DFT results

When AsO6SbSr (No. 149) is calculated with SevenNet-l3i5 (machine-learned potential), the bulk modulus is 97 GPa.

When CdSn4Te5 (No. 79) is calculated with PET-OMAD-S (machine-learned potential), the bulk modulus is 42 GPa.

When COSe (No. 160) (in the COS lattice) is calculated with HSE06+D3, the bulk modulus is 9 GPa.

We ran PET-MAD-S 1.6 (machine-learned potential) on Cs4Rb2SbP (P-6m2) (on the lattice of Cs4K2SbP) and found that its bulk modulus is 13 GPa.

We ran PBEsol on CsSbF4 (cesium tetrafluoroantimonate) (No. 5) and found that its bulk modulus is 16 GPa.

We ran PBEsol on CaGaIrSn (No. 36) and found that its bulk modulus is 81 GPa.

We ran MACE-MPA-0 (machine-learned potential) on FeSb2Zr6 (No. 189) and found that its bulk modulus is 113 GPa.

When Ca3Se4Sn (No. 123) is calculated with r²SCAN, the bulk modulus is 52 GPa.